First-principles data

| crystal | system | method | maximum bond angle θ(Cl-Nb-N) [deg] |
|---|---|---|---|
| gaseous NbCl5(NMe3) | name: pentachloro(trimethylamine)niobium | ωB97X-D3(BJ) | 175 |